Computed values

| Compound | Case | Functional | Remark | Energy relative to 0.25 perovskite SrZrO3 + 0.75 perovskite CaZrO3 [meV per formula unit] |
|---|---|---|---|---|
| Ca-alloyed SrZrO3 perovskite with 6 Ca on the Sr sublattice per 8 formula units | single SQS, relaxed to zero stress | r2SCAN+rVV10 | not checked against measurements | 38.1 |